Simulation summary

- GaTiCo2 [Fm-3m]: revPBE spin magnetic moment μ_S on the cobalt atom 0.65 Bohr magnetons
- CdI2-type cobaltous bromide: revPBE+D3 (remark: D3 may have made this false) spin magnetic moment μ_S on the cobalt atom 2.46 Bohr magnetons; vs measured: ordered moment = 2.86 μB (for Co, 4.2 K)
- dicobalt silicide [Pnma]: AM05 spin magnetic moment μ_S on the cobalt atom 0.26 Bohr magnetons
- RbCoF3 [Pm-3m]: HSEsol spin magnetic moment μ_S on the cobalt atom 2.64 Bohr magnetons; vs measured: RbCoF3 (phase not stated): ordered moment = 3 μB (for Co, 4.2 K)